bixbyite indium(III) oxide, pair made of Si replacing In and Zn replacing In, charge +1, spin 1/2, on the In site with 6 O at a mean 2.19 Å and the In site with 6 O at a mean 2.19 Å, about C1 symmetry, nucleus: In with 6 O at 2.10 to 2.29 Å, 2.2 Å from the atom with the most spin; DD-PBE0 on HSE06 geometries (remark: a lower, rearranged state exists); quadrupole coupling eQVzz/h of ¹¹⁵In 136 MHz; net spin on the atom (in its Voronoi cell) -0.003 electrons
o-hafnia (space group Pca2₁), In replacing Hf, charge 0, spin 1/2, about C1 symmetry, nucleus: In with 7 O at 2.07 to 2.47 Å, part of the defect, 2.47 Å from the atom with the most spin; r2SCAN on HSE06 geometries (remark: a lower, rearranged state exists; the electron may be partly the host's own); quadrupole coupling eQVzz/h of ¹¹⁵In -144 MHz; net spin on the atom (in its Voronoi cell) 0.000 electrons